Computed values

We ran DFT (LDA) on ordered In₀.₇₅Al₀.₂₅P₀.₇₅As₀.₂₅ [#160] (remark: doubtful: it includes the strain energy of another functional's geometry) and found that its E_form is -0.3 eV atom⁻¹.
When ordered Ta₀.₅Nb₀.₅P [#25] (-0.75% equibiaxial strain in (010)) is calculated with DFT-PBEsol, the minimum optical phonon frequency ω_min at the Γ point (imaginary modes negative) is 83.33 cm-1.
We ran r2SCAN-L on GaBAsSb [#25] and found that its cell volume per atom is 21 Å3/atom.
We ran DFT-PBEsol on Sr₃Ca₃GeO₈ [#12] (+1.5% equibiaxial strain in (001)) and found that its E(ε) − E(0) is 4.623 meV/atom and its mean in-plane stress σ∥ (positive = tensile) is 3.147 GPa.
When the Ti-Zn-Cu-Ga compound Ti₃Zn₂CuGa₆ [#12] is calculated with DFT-r2SCAN, the computed band gap is 0.0 eV.
We ran PET-OMAD-S (machine-learned potential) on ordered LiBa₀.₂₅Sr₀.₇₅P [#12] and found that its K0 is 43 GPa.
When LaCoP (lanthanum cobalt phosphide) [#109] (-1.6% equibiaxial strain in (001)) is calculated with PBEsol+DMFT, the largest paramagnetic-state d-shell local moment at long times is 0.347 μB, the largest instantaneous d-shell moment m_inst is 1.452 μB and the quasiparticle mass enhancement 1/Z is 1.462.
When ScMoSnN [P-6m2] is calculated with DFT-PBEsol, the cell volume per atom is 15 Å3/atom.